Calculated properties

Formula; Symmetry; Functional; Result
BaNi₂As₄; Fddd, no. 70; r2SCAN; "ε′(633 nm) 2.4; imaginary dielectric function ε_2(633 nm) 15"
Sc₃Pd₂Zn₉; Immm, no. 71; r2SCAN; "perceptual lightness L* 82; CIELAB a* 1; CIELAB b* 12; C* (CIELAB color) 12"
Ti₃Mn₂Al; P4/mmm, no. 123; r2SCAN; avg. Im ε_inter for λ from 800 to 2500 nm 26
ZrFe₄Sn; F-43m, no. 216; r2SCAN; g(E_F) 0.98 per eV per atom
RhGe₁₃Si₁₇P; Pm, no. 6; r2SCAN; B_0 88 GPa
C₂P₄O₄S₄F₄; P2/c, no. 13; r²SCAN+rVV10 shifted to the HSE06 gap; "refractive index at 589 nm normal to the bc plane 1.76; refractive index at 589 nm for light polarized along c 1.87; refractive index along the b axis at 589 nm 1.89"
La₆PuO₁₂; R-3, no. 148; r²SCAN+U; magnetic moment 0.1 Bohr magnetons per atom
Ca3InN3; P63/m; r2SCAN; ΔH_f -0.7 eV per atom